First-principles data

## gas-phase dissociation SnCl3(NMe2)⁺ → SnCl2(NMe2) + Cl⁺
ωB97M-V//ωB97X-D3(BJ) results
remark: not checked against measurements
dissociation energy at 0 K: 8.00 eV

## amorphous In-Ga oxide (In:Ga = 1:1), O atom (bonded to 1 In and 2 Ga; 3.37 Å from the defect) at an O vacancy (charge +2; the missing O was bonded to 1 In and 2 Ga; nearest metals Ga at 2.3 Å, Ga at 2.3 Å, Ga at 2.6 Å, Ga at 2.8 Å and In at 3.1 Å)
LAK on r2SCAN geometries results
remark: such values missed their lab check; a learned potential made the glass; the sign means little, as η is near 1
quadrupole coupling C_Q of ¹⁷O: -3.65 MHz

## SrTiO₃–LaAlO₃ perovskite superlattice with (111) orientation, 3 and 1 cation planes in turn, stress-free, space group P1, pseudocubic axes a ≤ b ≤ c, single domain at 0 K and fixed strain
r2SCAN+rVV10 with PBEsol's Born charges and ε∞ results
remark: this method missed its lab check; the cell is polar, so this may be a frozen ferroelectric's response; omits the quantum motion that keeps real SrTiO3 non-polar
permittivity between fields of ±1 MV/cm (normal to the layers): 70.0
polarization induced by 1 MV/cm (normal to the layers, in the stiffer sense): 5.66 μC/cm²
energy density stored at 1 MV/cm (normal to the layers, in the stiffer sense): 2.75 J/cm³
polarization induced by 1 MV/cm (normal to the layers, in the softer sense): 6.55 μC/cm²
energy density stored at 1 MV/cm (normal to the layers, in the softer sense): 3.33 J/cm³

## gas-phase EI fragmentation MoO₂H + e⁻ → [MoO₂]⁺ + H + 2e⁻
ωB97M-V//ωB97X-D3(BJ) results
remark: not checked against measurements
thermochemical threshold energy at 0 K: 11.66 eV

## VSi2 (P6222), (10-10) surface, outer planes as cut: V/Si2/Si/V2 at depths of 0.0/0.6/1.3/2.0 Å
rev-vdW-DF2 results
remark: not checked against measurements
work function: 4.06 eV
expt.: VSi2 (P6222): work function = 3.2 eV (298 K)

## gas-phase dissociation 1-C4H8 → C2H5 + C2H3, parent molecule: 1-butene
PBE0-D3(BJ)//ωB97X-D3(BJ) results
remark: not checked against measurements
bond dissociation energy at 0 K: 4.13 eV

## bulk MgF2 (P42/mnm), etch reaction MgF2(s) + 2 CH4(g) → Mg(CH3)2(g) + 2 HF(g)
ωB97M-V//r2SCAN+rVV10 results
remark: only r2SCAN+rVV10 has a lab check's verdict
overall reaction energy per atom removed: 8.29 eV

## clean Cu(111) surface, reaction [C4H9S]* + AlCl3 → Cl* + [C4H9S]AlCl2* at a full inhibitor layer of butanethiol (bound by BuSH → C4H9S* + ½ H2; 6.1 per nm²), less one molecule per cell,, 1.48 nm² cell
r2SCAN+rVV10 results
remark: not checked against measurements; the top may be a constrained point on the way into the layer
transition-state energy (relative to the separated reactants): -0.32 eV

## gaseous La(C8H17N2)3 (C8H17N2 has SMILES CC[N-]C(C)=NC(C)(C)C), from the crystal with space group P21/c, 4 formula units per primitive cell, hypothetical packing copied from the Gd analogue
rev-vdW-DF2 results
dipole moment: 0.55 D
mean La-N bond length: 2.526 Å

## CHCHCHCO(a) → CCHCHCO(a) + H(a) on the Ru(0001) facet
r2SCAN+rVV10//rev-vdW-DF2 results
remark: not checked against measurements
reaction energy (each species adsorbed separately): -0.41 eV

## the gas-phase dissociation SiH(NMe2)2 → SiH(NMe2) + NMe2
CCSD(T)//ωB97X-D3(BJ) results
remark: not checked against measurements
bond dissociation energy at 0 K: 2.19 eV

## amorphous 1:3:2 indium-gallium-zinc oxide, Ga atom (bonded to 4 O; 3.59 Å from the defect) at interstitial H (charge +1; as a hydroxyl; nearest metals Zn at 2.2 Å, Zn at 2.4 Å, Ga at 2.4 Å, Zn at 2.5 Å and Zn at 2.5 Å)
r²SCAN results
remark: not checked against measurements; a learned potential made the glass; without the cell's charged background, about 0.2 eV higher per unit of positive charge; with the core hole its sign may differ
initial-state Ga 1s binding-energy shift (relative to its element's mean in the defect-free film): 0.02 eV
initial-state Ga 1s binding-energy shift (relative to the same atom without the defect): 0.10 eV